At the optB88-vdW//rev-vdW-DF2 level, the step from cyclo[CCCH2CH2CH(O)CHCH2CH2]* and O* (initial state) to cyclo[CCCH2CH2CCH(O)CH2CH2]* and OH* (final state) on the Ir(211) facet (remark: not checked against measurements) shows a reaction energy with each species adsorbed separately of 0.39 eV.

At the optB88-vdW//rev-vdW-DF2 level, CO2_ad → CO_ad + O_ad on Al-terminated γ-TiAl (110) (remark: not checked against measurements) shows a reaction energy with each species adsorbed separately of -1.77 eV.

According to optB88-vdW//rev-vdW-DF2, the reaction Ru(CH3NC(CH3)NCH2)(Me-amd)* → Ru(Me-amd)* + CH3NC(CH3)NCH2* on Al-terminated RuAl(100) (Me-amd: N,N'-dimethylacetamidinate) (remark: this method puts whole depositions too far uphill) has a reaction energy with each species adsorbed separately of 0.36 eV.

According to rev-vdW-DF2, the reaction cyclo[C(CH2CH3)(O)CCHCHCHCH]* → cyclo[C(CH2CH3)(O)CCCHCHCH]* + H* on Mo(321) (remark: not checked against measurements) has a reaction energy with each species adsorbed separately of -0.73 eV.

According to r²SCAN on r²SCAN+rVV10 geometries, the reaction Si-O + HF → Si-F + H-O of one molecule with one Si-O bond in amorphous-phase Si4O5N2 (for one 1.64 Å Si–O bond selected for low transition-state energy, attacked Si coordinated by 3 O and 1 N, leaving O by 2 Si, Si–O–Si angle 94°) (remark: the same calculation in r2SCAN+rVV10 missed its lab check on reaction energies; a learned potential made the glass) has an energy change on reaction, starting from the free gas and the gas-free glass (negative when favoured) of -1.08 eV.

According to rev-vdW-DF2, the reaction WCl6* → WCl5* + Cl* on Si-terminated tetragonal WSi2(112) (remark: this method puts whole depositions too far uphill) has a reaction energy with each species adsorbed separately of -1.60 eV.

According to rev-vdW-DF2//r²SCAN+rVV10, the reaction O-H* + Mo(NtBu)2(NMe2)2 → O-Mo(NtBu)(NHtBu)(NMe2)2* (Mo(NtBu)2(NMe2)2 = bis(tert-butylimido)bis(dimethylamido)molybdenum) on amorphous Al2O3 surface bearing 7.2 OH groups per nm² (cell footprint 2.22 nm²) (remark: not checked against measurements; one patch of a glass that a learned potential made; the product is barely a minimum; the slab has a lower form) has a reaction energy from the separated reactants to the adsorbed products of -1.35 eV.

According to optB88-vdW//rev-vdW-DF2, the reaction Rh(Cp)* → Rh* + (Cp)* on Rh(111) (remark: this method puts whole depositions too far uphill) has a reaction energy with each species adsorbed separately of 0.13 eV.

At the r²SCAN+rVV10 level, the reaction CBr4(g) → CBr3* + Br* (dissociative adsorption; CBr3 goes to the As atom and Br to the Ga atom) at two bonded surface atoms (bare Ga and bare As) on bare GaAs(111)A(2×2) slab (cell cross-section 1.66 nm² parallel to the surface) (remark: not checked against measurements; other bonds change too) shows an E(product) − E(separated reactants) of -1.82 eV.

At the optB88-vdW//rev-vdW-DF2 level, cleavage of Ir(CH2CHCH2)(CO)3* into Ir(CO)3* and CH2CHCH2* on IrSi(011) terminated by Si (axis convention b < a < c) (remark: this method puts whole depositions too far uphill) shows a reaction energy with each species adsorbed separately of -0.89 eV.

According to HSE06-D3(BJ)//r²SCAN+rVV10, the reaction O-H* + GeH4 → O-GeH3* + H2 on dried amorphous SiO2, with strained, exposed Si and 1.4 free OH per nm² (1.45 nm² cell) (remark: not checked against measurements; one patch of a glass that a learned potential made; the slab has a lower form) has a reaction energy from the separated reactants to the adsorbed products of -0.37 eV, a reaction energy from the separated reactants to the separated products of -0.32 eV and a byproduct desorption energy, E_des of 0.05 eV.

According to rev-vdW-DF2, the reaction Ru(hfac)* + H* → Ru* + Hhfac* on Ru(0001) (Hhfac: hexafluoroacetylacetone (enol), hfac: hexafluoroacetylacetonate) (remark: this method puts whole depositions too far uphill) has a reaction energy with each species adsorbed separately of 0.32 eV.